First-principles data

PBEsol ΔSCF on r2SCAN+rVV10 geometries run on clean anatase-TiO2(101) slab, surface Ti atom (bonded to 5 O, and to C of the adsorbate; 0.7 Å below the adsorbate-free surface's top heavy atom) beside intact adsorbed pyrrole, coverage 0.86 per nm² (remark: less sure, as electrons probably drifted into a level that the hole pulls down; less sure for a transition metal in a compound) finished: core-level Ti 2p3/2 binding-energy shift (relative to the substrate's own line) = -0.09 eV